r2SCAN meta-GGA run on Na₂Ba₃Bi₂Zn₂Zr₂O₇ (space group I4/mmm, tetragonal) finished: weighted surface energy of the Wulff shape = 0.53 J m-2, fractional area of the dominant set of symmetry-equivalent faces on the Wulff polyhedron = 47 %, equilibrium crystal shape (ECS) flatness = 1.84, crystal elongation from the Wulff construction = 1, sphericity Ψ of the equilibrium particle shape = 0.84, ΔE_f (5 nm particle) = -2.286 eV atom⁻¹
r²SCAN+rVV10 run on Cs2MnSe2 (space group P2/m) finished: weighted surface energy of the Wulff shape = 0.19 J m-2, fractional area of the dominant set of symmetry-equivalent faces on the Wulff polyhedron = 31 %, equilibrium crystal shape (ECS) flatness = 1.02
r2SCAN meta-GGA run on Ta (space group Im-3m) finished: weighted surface energy of the Wulff shape = 2.66 J m-2, fractional area of the dominant set of symmetry-equivalent faces on the Wulff polyhedron = 55 %, equilibrium crystal shape (ECS) flatness = 1, crystal elongation from the Wulff construction = 1, sphericity Ψ of the equilibrium particle shape = 0.97, ΔE_f (5 nm particle) = 0.372 eV atom⁻¹ [expt.: mean surface energy 2.9 J/m² (bcc, value for 0 K)]
r²SCAN+rVV10 run on CsRbWMo2Tc3Sb3Se3 (space group P21/m) finished: weighted surface energy of the Wulff shape = 0.36 J m-2, fractional area of the dominant set of symmetry-equivalent faces on the Wulff polyhedron = 31 %, equilibrium crystal shape (ECS) flatness = 1.07, crystal elongation from the Wulff construction = 3.78, sphericity Ψ of the equilibrium particle shape = 0.75, ΔE_f (5 nm particle) = -0.374 eV atom⁻¹
r2SCAN meta-GGA run on KNa₂LaPd₆B₂ (space group P6/mmm, hexagonal), face: (0 0 1) finished: weighted surface energy of the Wulff shape = 0.63 J m-2, fractional area of the dominant set of symmetry-equivalent faces on the Wulff polyhedron = 51 %, equilibrium crystal shape (ECS) flatness = 2.12, crystal elongation from the Wulff construction = 1, sphericity Ψ of the equilibrium particle shape = 0.83, ΔE_f (5 nm particle) = -0.308 eV atom⁻¹
r²SCAN+rVV10 run on CsNi12Ge4Te8 (space group P-6m2) finished: weighted surface energy of the Wulff shape = 0.34 J m-2, fractional area of the dominant set of symmetry-equivalent faces on the Wulff polyhedron = 57 %, equilibrium crystal shape (ECS) flatness = 3.95, crystal elongation from the Wulff construction = 1, sphericity Ψ of the equilibrium particle shape = 0.71, ΔE_f (5 nm particle) = -0.202 eV atom⁻¹
r²SCAN+rVV10 run on sodium magnesium aluminum telluride NaMg₃AlTe₅ (space group P2₁3, cubic) finished: weighted surface energy of the Wulff shape = 0.39 J m-2, fractional area of the dominant set of symmetry-equivalent faces on the Wulff polyhedron = 98 %, equilibrium crystal shape (ECS) flatness = 1, crystal elongation from the Wulff construction = 1, sphericity Ψ of the equilibrium particle shape = 0.91, ΔE_f (5 nm particle) = -0.811 eV atom⁻¹
r2SCAN meta-GGA run on SrCaHo₂Sb₂Se₂ (space group I4/mmm, tetragonal), face: (0 0 1) finished: weighted surface energy of the Wulff shape = 0.48 J m-2, fractional area of the dominant set of symmetry-equivalent faces on the Wulff polyhedron = 60 %, equilibrium crystal shape (ECS) flatness = 1.33, crystal elongation from the Wulff construction = 1, sphericity Ψ of the equilibrium particle shape = 0.80, ΔE_f (5 nm particle) = -1.640 eV atom⁻¹